Calculated properties

According to RPBE//rev-vdW-DF2, dissociation of adsorbed SiH3Br into SiH3* and Br* on Si-terminated Mo3Si(110) (remark: it probably has a faster way to split) has an Ea from the adsorbed reactant of 0.19 eV and a transition-state energy referenced to the vapour-phase reactant of -0.73 eV.
At the rev-vdW-DF2 level, the reaction Co(EtCp)2* → Co(cyclo[C(CHCH3)CHCHCHCH])(EtCp)* + H* on Si-terminated CoSi2(111) (remark: this method missed its lab check; the barrier may be too low, as DFT didn't follow the whole path) shows an Ea from the adsorbed reactant of 1.30 eV and a transition-state energy referenced to the vapour-phase reactant of -0.55 eV.
At the optB88-vdW//rev-vdW-DF2 level, the reaction Mo(cyclo[CCHCHCHCH])(Cp)* → Mo(Cp)* + cyclo[CCHCHCHCH]* on Mo(110) (remark: the same calculation in rev-vdW-DF2 missed its lab check) shows an Ea from the adsorbed reactant of 0.88 eV.
According to RPBE//rev-vdW-DF2, the reaction cyclo[CH2CHCHCHCHCH]* → C6H6* + H* on Si-terminated hexagonal MoSi2(10-11) has an Ea from the adsorbed reactant of 0.75 eV.
At the RPBE//rev-vdW-DF2 level, CH3OH* → CH2OH* + H* on EtCp-precovered Ru(0001) (1.9 EtCp/nm²) (1.59 nm² cell) shows an Ea from the adsorbed reactant of 1.27 eV and a reverse reaction barrier with respect to separately adsorbed products of 0.95 eV.
According to r2SCAN+rVV10//rev-vdW-DF2, *CH3CH2I → *C2H5 + *I over Rh(111) (remark: the same calculation in rev-vdW-DF2 missed its lab check; the slab's lower magnetic state isn't used) has an Ea from the adsorbed reactant of 0.39 eV and a transition-state energy referenced to the vapour-phase reactant of -1.18 eV.
At the rev-vdW-DF2 level, the formation of CHC* and an adsorbed hydrogen atom from C2H2* on silicon-terminated C49-type TiSi2(021) (Miller indices for a < c < b) (remark: this method missed its lab check) shows an Ea from the adsorbed reactant of 0.50 eV and a transition-state energy referenced to the vapour-phase reactant of -1.92 eV.
At the RPBE//rev-vdW-DF2 level, the cyclo[CH(SiI3)CHCHCHCH](a) → Cp(a) + SiI3(a) step on a NiSi2(111) slab with Si termination (remark: a lower path, on which other bonds change too, may exist) shows an Ea from the adsorbed reactant of 1.33 eV and a transition-state energy referenced to the vapour-phase reactant of 1.21 eV.
According to optB88-vdW//rev-vdW-DF2, the reaction COH* → CO* + H* on N/Ti-terminated TiN(100) (remark: the same calculation in rev-vdW-DF2 missed its lab check) has an Ea from the adsorbed reactant of 0.83 eV.
At the RPBE//rev-vdW-DF2 level, H scission step BHOC(CH3)(CHC(CH3)(O))* → BOC(CH3)(CHC(CH3)(O))* + H* on the (211) facet of Ir shows an Ea from the adsorbed reactant of 0.31 eV.
According to rev-vdW-DF2, the dissociation step *cyclo[C(CH2CH3)(SiCl)CHCHCHCH] → *EtC5H4 + *SiCl on Ni2Si(100) (δ phase, Ni-terminated, axes b < a < c) (remark: this method missed its lab check; a lower path, on which other bonds change too, may exist) has an Ea from the adsorbed reactant of 0.90 eV.
At the r2SCAN+rVV10//rev-vdW-DF2 level, the dissociation of adsorbed CH3CNCH3 into adsorbed CH3NCCH2 and H on the Al/Ni-terminated NiAl(110) surface (remark: the same calculation in rev-vdW-DF2 missed its lab check) shows an Ea from the adsorbed reactant of 1.05 eV.